Calculated properties

1. orthorhombic Bi2O2(CN2) (space group No. 69): DFT-r2SCAN magnetic moment 0.00 Bohr magnetons per atom